Calculated properties

SnGe3Si10 (space group R3m, #160), -1% biaxial strain in the (0001) plane | DFT-PBEsol | DOS near E_F (about ±0.4 eV) 0.108 states/eV per atom | E_strain 2.451 meV per atom | average in-plane stress (tensile positive) -1.753 GPa